DFT results

FeCoNi2 (space group Pmm2) by EAM (force field) → lowest optical phonon at the zone centre (negative if imaginary) 106.0 cm⁻¹
CoNiMn2 (space group C2/m), at 7.5 GPa by LDA → volume 9.7 Å³ per atom